Simulation summary

trigonal LiNbO3, biaxially strained by -3% in the (11-20) plane | DFT (PBEsol) | CBM effective mass 1.04 m0